decomposition of adsorbed CCHC(C)O to adsorbed CHC and adsorbed CCO on the Ru(10-11) surface
functional: rev-vdW-DF2
C-C distance in the transition state (breaking bond): 2.05 Å
magnitude of the transition state's imaginary frequency (rigid slab): 534 cm-1
net Bader charge on the adsorbate in the transition state: -1.23 e
zero-point correction to the forward barrier: -0.08 eV

C2H4* dissociation to 2 CH2* on Rh(111)
functional: rev-vdW-DF2
C-C distance in the transition state (breaking bond): 1.97 Å
magnitude of the transition state's imaginary frequency (rigid slab): 500 cm-1
net Bader charge on the adsorbate in the transition state: -0.30 e
zero-point correction to the forward barrier: -0.11 eV

c-[CCHCHCHCHCH]* → CHCHCHCHCCH* on Mo(111)
functional: rev-vdW-DF2
C-C distance in the transition state (breaking bond): 2.07 Å
magnitude of the transition state's imaginary frequency (rigid slab): 407 cm-1
net Bader charge on the adsorbate in the transition state: -1.85 e
zero-point correction to the forward barrier: -0.07 eV

the reaction C2H4* → 2 CH2* on Al-terminated RuAl(100)
functional: rev-vdW-DF2
C-C distance in the transition state (breaking bond): 2.58 Å
magnitude of the transition state's imaginary frequency (rigid slab): 360 cm-1
net Bader charge on the adsorbate in the transition state: -1.89 e
zero-point correction to the forward barrier: -0.14 eV

the reaction CHCHC* → C2H2* + C* on Pt(111)
functional: rev-vdW-DF2
C-C distance in the transition state (breaking bond): 2.11 Å
magnitude of the transition state's imaginary frequency (rigid slab): 314 cm-1
net Bader charge on the adsorbate in the transition state: -0.25 e
zero-point correction to the forward barrier: -0.08 eV

breakdown of CHCHCH already adsorbed on Al/Ni-terminated NiAl(110) into C2H2* and CH*
functional: rev-vdW-DF2
C-C distance in the transition state (breaking bond): 1.90 Å
magnitude of the transition state's imaginary frequency (rigid slab): 367 cm-1
net Bader charge on the adsorbate in the transition state: -2.27 e
zero-point correction to the forward barrier: -0.08 eV

the reaction CH3C(C)CH* → CH3CC* + CH* on Si-terminated Mo5Si3(110)
functional: rev-vdW-DF2
C-C distance in the transition state (breaking bond): 1.90 Å
magnitude of the transition state's imaginary frequency (rigid slab): 417 cm-1
net Bader charge on the adsorbate in the transition state: -2.56 e
zero-point correction to the forward barrier: -0.08 eV

the reaction CH2C(CH)CH2* → CH2CCH2* + CH* on Al/Ir-terminated IrAl(110)
functional: rev-vdW-DF2
C-C distance in the transition state (breaking bond): 2.27 Å
magnitude of the transition state's imaginary frequency (rigid slab): 78 cm-1
net Bader charge on the adsorbate in the transition state: -1.14 e
zero-point correction to the forward barrier: -0.12 eV

the reaction cyclo[C(CH)CHCHCHCH]* → cyclo[CCHCHCHCH]* + CH* on Ni-terminated δ-Ni2Si(100) (axes b < a < c)
functional: rev-vdW-DF2
C-C distance in the transition state (breaking bond): 2.00 Å
magnitude of the transition state's imaginary frequency (rigid slab): 366 cm-1
net Bader charge on the adsorbate in the transition state: -1.19 e
zero-point correction to the forward barrier: -0.10 eV

dissociation of adsorbed CHCCHCHC into adsorbed CCHCHC and CH on Si-terminated C49 TiSi2(021) (lattice parameters a < c < b)
functional: rev-vdW-DF2
remark: the barrier may be too low, as DFT didn't follow the whole path
C-C distance in the transition state (breaking bond): 2.32 Å
magnitude of the transition state's imaginary frequency (rigid slab): 52 cm-1
net Bader charge on the adsorbate in the transition state: -3.80 e
zero-point correction to the forward barrier: -0.09 eV

reaction CCCC* → 2 C2* on Al-terminated θ-CuAl2(001)
functional: rev-vdW-DF2
remark: the surface itself rearranges
C-C distance in the transition state (breaking bond): 2.17 Å
magnitude of the transition state's imaginary frequency (rigid slab): 245 cm-1
net Bader charge on the adsorbate in the transition state: -4.00 e
zero-point correction to the forward barrier: -0.06 eV

surface reaction CCCCC(ads) → CCCC(ads) + C(ads) on Si-terminated IrSi(011) (lattice constants b < a < c)
functional: rev-vdW-DF2
C-C distance in the transition state (breaking bond): 2.15 Å
magnitude of the transition state's imaginary frequency (rigid slab): 330 cm-1
net Bader charge on the adsorbate in the transition state: -1.79 e
zero-point correction to the forward barrier: -0.07 eV

breakdown of CH3C(CH)NCCHN already adsorbed on Co/Si-terminated CoSi(100) into CH3C(CH)NC* and HCN*
functional: rev-vdW-DF2
C-C distance in the transition state (breaking bond): 1.96 Å
magnitude of the transition state's imaginary frequency (rigid slab): 388 cm-1
net Bader charge on the adsorbate in the transition state: -2.24 e
zero-point correction to the forward barrier: -0.09 eV

decomposition of adsorbed CCHCHCHCO to adsorbed CHCHCHC and adsorbed CO on the Ni(111) surface
functional: rev-vdW-DF2
C-C distance in the transition state (breaking bond): 1.85 Å
magnitude of the transition state's imaginary frequency (rigid slab): 399 cm-1
net Bader charge on the adsorbate in the transition state: -0.99 e
zero-point correction to the forward barrier: -0.06 eV